First-principles data

amorphous SiO2 with 4.1 OH/nm², reaction [C5H9O2]* + Mo(CO)6 → [C5H9O2]Mo(CO)5* + CO at a full inhibitor layer of pivalic acid (bound by tBuCOOH + OH* → C5H9O2* + H2O; 2.8 per nm²), 1.45 nm² supercell, gas pressure 10 Pa / transition-state theory on rev-vdW-DF2//r2SCAN+rVV10 (remark: not checked against measurements; one patch of a glass that a learned potential made; the slab has a lower form; with estimated vibrations) / Arrhenius activation energy of the reaction from the adsorbed state (250 °C): 1.46 eV / log10 of the rate constant of the reaction from the adsorbed state in s⁻¹ (250 °C): -1.4 / log10 of the reverse rate constant in s⁻¹ (250 °C): 9.2 / log10 of the reaction probability per collision (250 °C): -14.3
C interstitial near the SiO2/4H-SiC(11-20) interface, a-SiO2, distance to interface 1 = 0.9 Å, q = +2: bonds to 1 C + 2 Si, q = -2: bonds to 1 C + 2 Si / HISS (remark: one site in one model; includes a wider rearrangement of the stack; the defect moves or rebonds away from this site; not converged with the cell's size; the same calculation in HSE06 missed its lab check) / transition level above valence band of 4H-SiC (-1/-2): 3.42 eV
amorphous InGaZnO4 of low density (5.53 g/cm³), In atom (bonded to 6 O; 3.54 Å from the defect) at an O vacancy holding two H (charge +2; as one H on metal and a hydroxyl; the missing O was bonded to 3 In and 1 Ga; nearest metals Ga at 1.9 Å, In at 2.3 Å, In at 2.4 Å, In at 2.6 Å and In at 3.5 Å) / LAK on r2SCAN geometries (remark: such values missed their lab check, which had only other elements; a learned potential made the glass; includes a lasting rearrangement of the glass; the sign means little, as η is near 1) / quadrupole coupling C_Q of ¹¹⁵In: 205 MHz
D022 NbNi3, after r2SCAN structural relaxation / DFT (r2SCAN) / ballistic conductance per area (across the (001) plane): 0.471 ×10¹⁵ S/m² / ballistic conductance per area (across the (100) plane): 0.573 ×10¹⁵ S/m² / ballistic conductance per area (across the (110) plane): 0.630 ×10¹⁵ S/m² / ballistic conductance per area (across the (101) plane): 0.556 ×10¹⁵ S/m² / ballistic conductance per area (across the (111) plane): 0.611 ×10¹⁵ S/m²
clean TiN(100) surface, reaction [C5H4N]* + Ru(EtCp)(dmpd) → dmpd* + [C5H4N]Ru(EtCp)* (Ru(EtCp)(dmpd) = (2,4-dimethylpentadienyl)(ethylcyclopentadienyl)ruthenium) at a full inhibitor layer of pyridine (bound by pyridine → C5H4N* + ½ H2; 4.5 per nm²), less one molecule per cell,, 1.78 nm² supercell, gas pressure 10 Pa / transition-state theory on r2SCAN+rVV10 (remark: not checked against measurements; a structure isn't fully relaxed; from a constrained structure, not a true saddle; its electronic state is in doubt; with estimated vibrations) / log10 of the prefactor of the reaction from the adsorbed state in s⁻¹ (250 °C): 13.6 / log10 of the rate constant of the reaction from the adsorbed state in s⁻¹ (250 °C): -52.3
W(110) (clean surface), reaction C4H12NSi* + H2 → C4H13NSi + H* at a full inhibitor layer of bis(dimethylamino)dimethylsilane (bound by SiMe2(NMe2)2 → SiC4H12N* + C2H6N*; 1.3 per nm²), 1.48 nm² supercell, gas pressure 10 Pa / transition-state theory on optB88-vdW//r2SCAN+rVV10 (remark: r2SCAN+rVV10 missed its lab check on layers' densities and losses; the products lie above the transition state; the saddle covers only an earlier part of the step; the saddle may be that of another motion) / Arrhenius activation energy of the reaction from the adsorbed state (250 °C): 0.26 eV / log10 of the rate constant of the reaction from the adsorbed state in s⁻¹ (250 °C): 7.5 / log10 of the reaction probability per collision (250 °C): -9.6
c-[CH(O)CH2CH2CHCHCH2CH2CH]* + O* → c-[CCH(O)CH2CH2CHCHCH2CH2]* + OH* on Ir(111) / RPBE//rev-vdW-DF2 / activation barrier from the separately adsorbed reactants: 0.96 eV
homogeneous gas reaction in which Pt(CH3)2(CO)2 oxidatively adds H2 to afford PtH2(CH3)2(CO)2 / PBE0-D3(BJ)//ωB97X-D3(BJ) (remark: the same calculation in ωB97M-V missed its lab check on activation energies) / activation enthalpy at 298 K (from separated reactants, singlet path): 105.2 kJ/mol
amorphous indium gallium zinc oxide (In:Ga:Zn = 2:1:3 in atomic ratio) with interstitial oxygen, at a site where it rests at charge 0 as a peroxide ion, with O bonded to Zn at 2.14 Å, In at 2.27 Å, In at 2.34 Å, and O bonded to Zn at 2.06 Å, Zn at 2.07 Å, Ga at 2.23 Å, Fermi level at the conduction band minimum, against ½O2 / hybrid DFT (HSE06) (remark: a learned potential made the glass; not checked against measurements, and a related check on crystals missed; one site in one model; includes a lasting rearrangement of the glass) / formation energy (charge -2): -0.28 eV
In2O3 in the amorphous state, O atom (bonded to 3 In; 3.28 Å from the defect) at an O vacancy (charge +2; the missing O was bonded to 4 In; nearest metals In at 2.2 Å, In at 2.3 Å, In at 2.3 Å, In at 2.7 Å and In at 3.6 Å) / HSE06 on r2SCAN geometries (remark: such values missed their lab check; a learned potential made the glass; includes a lasting rearrangement of the glass) / quadrupole coupling C_Q of ¹⁷O: 5.34 MHz
hydroxylated (10-10) surface of wurtzite ZnO (3.0 terminal OH/nm², 3.0 bridging OH/nm², 3.0 H2O/nm²), band of the O-H stretch of hydrogen-bonded OH bonded to three Zn (4 modes per cell), lateral cell size 1.3 nm² / r2SCAN+rVV10 (remark: such values missed their lab check in r2SCAN+rVV10) / harmonic wavenumber of the band's lowest mode: 3158 cm-1 / harmonic wavenumber of the band's highest mode: 3168 cm-1
gaseous AuCl(PH3), name: chloro(phosphine)gold / ωB97M-V without VV10//ωB97X-D3(BJ) (remark: not checked against measurements) / mean static electronic polarizability: 11.1 Å³
ZnEt2 adsorbed on bare Ge(100), with buckled dimers (p(2×2)), adsorbed as the whole molecule, 0.78 per square nanometre / r2SCAN+rVV10 (remark: at best metastable, as a reacted form is lower in r2SCAN+rVV10) / shortest nonbonded distance from adsorbate Zn to surface Ge: 3.27 Å / largest change in Zn-C bond length on adsorption: 0.021 Å / largest change in C-H bond length on adsorption: 0.010 Å
corundum (Al2O3), O(i) defect, in the q = -2 charge state / DFT (r2SCAN) (remark: such values missed their lab check, which had only other elements) / initial-state Al 2p binding-energy shift from the perfect crystal (mean over 2 atoms 1.6 Å from the defect's centre): -0.53 eV / initial-state Al 2p binding-energy shift from the perfect crystal (mean over 2 atoms 2.2 Å from the defect's centre): -0.62 eV / initial-state Al 2p binding-energy shift from the perfect crystal (mean over 2 atoms 3.0 Å from the defect's centre): -0.52 eV / initial-state Al 2p binding-energy shift from the perfect crystal (one atom 4.8 Å from the defect's centre): -0.92 eV
the aqueous cleavage of the Si-Si bond of Si(SiH3)2(OH)-SiH3 (a cluster model of silicon) by water (helped by HF), 3 further explicit waters, etchant at 1 mol/L, associative path / PBE0-D3(BJ)/SMD//B3LYP-D4 (remark: this method missed its lab check) / Gibbs energy barrier at 25 °C (largest rise from the reactants or any minimum reached first): 126.8 kJ/mol / log10 of the Eyring rate per bond in s⁻¹ (25 °C, 1 mol/L of etchant): -9.4
Si2 Ti1 (Cmcm, No. 63), F(i) defect, additional low-energy F_i geometry, neighbours Si ×1 and Ti ×2, nearest pristine-lattice Si site at 1.18 Å / PBEsol on rescaled r2SCAN geometries (remark: not checked against measurements) / relative energy (above r2SCAN's most stable site, which has F next to 1 Si and 2 Ti; without zero-point energy): -0.03 eV
Zn/Sn co-substituted wurtzite GaN with cation-site fractions of 4.17% Zn and 4.17% Sn, fully relaxed, single Ga44Zn2Sn2N48 SQS / r2SCAN+rVV10 / mean Born effective charge of Ga (perpendicular to c): 2.65 e / mean Born effective charge of Ga (along c): 2.78 e / mean Born effective charge of Zn (perpendicular to c): 1.90 e / mean Born effective charge of Zn (along c): 2.00 e / mean Born effective charge of Sn (perpendicular to c): 3.24 e / mean Born effective charge of Sn (along c): 3.46 e
polar orthorhombic (Pca21) Hf0.5Zr0.5O2 with Ti on 6.25% of the cation sites, stress-free, one quasi-random Hf15Zr15Ti2O64 cell, uniform polarization reversal with oxygen crossing the cation planes, through Pbcm / HSE06 on r2SCAN+rVV10 geometries / calculated band gap (at the transition state): 4.74 eV
Ni1 Si1 (Pnma, No. 62), randomly placed interstitial H atoms, defect-to-lattice-site ratio 12.0:100 / DFT-PBEsol / density: 5.92 g/cm³ / volume change from the perfect crystal with as many sites (uncertain by 0.5 points or more): 3.2 %
ferroelectric orthorhombic HfO2, Al(Hf)-V(O), lowest formation energy configuration for each q / hybrid DFT (HSE06) (remark: the supercell may bias an open shell's anisotropy; its two charges lie on unlike sites or axes; not checked against measurements) / transition level above the valence band top at a hydrostatic volume change of -1.5% (+1/0): 4.003 eV / transition level above the valence band top at a hydrostatic volume change of +1.5% (+1/0): 4.284 eV / transition level above the valence band top at -2% biaxial strain in the (001) plane (+1/0): 4.043 eV / transition level above the valence band top at +2% biaxial strain in the (001) plane (+1/0): 4.271 eV / transition level above the valence band top at -1% strain under uniaxial stress along [100] (+1/0): 4.118 eV / transition level above the valence band top at +1% strain under uniaxial stress along [100] (+1/0): 4.167 eV
cyclo[CH(SiI3)CHCHCHCH] adsorbed on Si-terminated TaSi2(10-12) / RPBE//rev-vdW-DF2 (remark: the same calculation in rev-vdW-DF2 missed its lab check) / adsorption energy (negative if bound): 0.14 eV / formation energy (against HI(g), SiH4(g), CH4(g) and H2(g)): 5.01 eV
bare Ru(0001), band of the antisymmetric Ru-S stretch of S bonded to C and three Ru (one mode per cell) at the reacting site after the step EtSH → SEt* + H* (EtSH dissociates at a bond to H), 1.0 nm² cell / rev-vdW-DF2 (remark: the product may have lower forms) / mean length of the stretching bonds: 2.306 Å
zinc-blende ZnS(110), with one H2S for each top Zn, a third of them split into SH and H, band of the scissor of SH2 bonded to Zn (4 modes per cell), 1.2 nm² cell / r2SCAN+rVV10 / harmonic wavenumber of the band's lowest mode: 1158 cm-1 / harmonic wavenumber of the band's highest mode: 1180 cm-1
reaction Mo(PhEt)2* + O* → Mo(PhEt)* + cyclo[C(CH2CH3)(O)CHCHCHCHCH]* on Mo(321), PhEt: ethylbenzene / harmonic transition-state theory on rev-vdW-DF2 (remark: this method missed its lab check on barriers; close to its periodic image, so may depend on the cell's size; the saddle is only one stage's, and another may be higher; DFT didn't follow the whole path) / log10 of the forward rate constant in s⁻¹ (200 °C, per site at unit coverages): -13.0 / log10 of the forward rate constant in s⁻¹ (300 °C, per site at unit coverages): -8.6 / log10 of the forward rate constant in s⁻¹ (400 °C, per site at unit coverages): -5.6 / log10 of the backward rate constant in s⁻¹ (300 °C, per site at unit coverages): 1.6
isolated Co⁰–Sr⁰ atom pair, lowest-lying state found, classical elastic scattering, repulsive part of the interaction, Co initially at rest, vs. Sr lab kinetic energy / scalar-relativistic r2SCAN (remark: not checked against measurements) / nuclear stopping cross section (at 249 eV): 433 eV Å² / nuclear stopping cross section (at 746 eV): 840 eV Å² / nuclear stopping cross section (at 2487 eV): 1600 eV Å² / nuclear stopping cross section (at 7460 eV): 2470 eV Å²
RhAl (CsCl prototype), Σ3 (111)[1-10] symmetric tilt GB, C interstitial, lowest-energy interstitial site, one solute atom per 0.61 nm² / DFT (r2SCAN) (remark: not checked against measurements) / segregation energy from an interstitial site in bulk RhAl (negative if bound): -2.16 eV
F-for-O substitution in amorphous In-Ga oxide with 3 In to every 1 Ga, O site originally coordinated by two Ga (1.89, 1.98 Å) and two In (2.15, 2.45 Å), Fermi level at the CBM, relative to ½F2 and ½O2 / HISS (remark: a learned potential made the glass; not checked against measurements; one site in one model) / formation energy (charge +1): -0.69 eV / formation energy (charge -1): 2.10 eV
perovskite-type SrTiO3 in which hafnium replaces 5 of the titanium atoms in 8 formula units, single SQS, zero stress, space group P1 / r2SCAN+rVV10 (remark: not checked against measurements) / effective coordination number of Ti: 5.6 / largest displacement of Ti from its ideal site: 0.14 Å / mean bond length of Hf: 2.066 Å / shortest bond of Hf: 2.033 Å / effective coordination number of Hf: 6 / largest displacement of Hf from its ideal site: 0.03 Å
amorphous Si3N4 with 4.3 NH2 and 4.3 NH per nm², HfI4 adsorbed on a full inhibitor layer of acetic acid (bound by AcOH + NH2* → C2H3O2* + NH3; 4.3 per nm²), 1.16 nm² cell / rev-vdW-DF2//r2SCAN+rVV10 (remark: not checked against measurements; one patch of a glass that a learned potential made; the slab has a lower form) / molecular adsorption energy (negative if bound): -1.05 eV
PH3/Si(111):CH3, with each top-layer Si bonded to a single CH3, adsorbed as the whole molecule, 0.87 per square nanometre / r2SCAN+rVV10 / shortest nonbonded distance from adsorbate P to surface H: 2.94 Å / largest change in P-H bond length on adsorption: 0.001 Å
self-trapped-hole peroxide state (q = +2) in a-In-Ga-Zn-O with In:Ga:Zn = 1:3:6, within a few Å of an O site at the valence band maximum, originally coordinated to one Ga (1.87 Å) and three Zn (1.94, 1.95, 2.24 Å) / hybrid DFT (HSE06) (remark: a learned potential made the glass; not checked against measurements, and a related check on crystals missed; a single hole may be bound too weakly; one site in one model) / effective correlation energy U: -0.77 eV
isolated Zn⁰–Cd⁰ atom pair, ΔE = E_pair − ΣE_atom, lowest electronic state identified / scalar-relativistic r2SCAN (remark: not checked against measurements) / interaction energy (0.8 Å apart): 405.5 eV / interaction energy (0.9 Å apart): 256.9 eV / interaction energy (1 Å apart): 164.8 eV / interaction energy (1.1 Å apart): 105.5 eV / interaction energy (1.2 Å apart): 67.19 eV / interaction energy (1.3 Å apart): 43.27 eV